Calculated properties

formula	system	functional	remark	energy change of the surface reaction, each species adsorbed on its own [eV]
BH$_{3}$* + F* → BH$_{2}$* + HF* over Rh(111) at an F precoverage of 11.9 per nm²	lateral cell area: 1.01 nm²	RPBE//rev-vdW-DF2	not checked against measurements; an adsorbed state may be short-lived	-2.46
surface reaction cyclo[CCHCHCHCH](ads) → cyclo[CCCHCHCH](ads) + H(ads) on Ir(100)	-	r²SCAN+rVV10//rev-vdW-DF2	not checked against measurements	-0.18
the reaction CH3CH* → CH3* + CH* on Al-terminated Ni2Al3(10-11)	-	r²SCAN+rVV10//rev-vdW-DF2	not checked against measurements	-1.28
surface reaction CH$_{3}$C(CH$_{3}$)CH$_{3}$_ads → CH$_{3}$C(CH$_{2}$)CH$_{3}$_ads + H_ads on RuAl(110), Al/Ru termination	-	RPBE//rev-vdW-DF2	not checked against measurements	-0.79